{"formula": "Zr2TiGeO8", "sg": "I-42m, #121", "xc": "HSE06", "calculated band gap [eV]": 3.97}
{"formula": "Li2InGaSi2Te2Se6", "sg": "P1, #1", "xc": "HSE06", "calculated band gap [eV]": 2.69}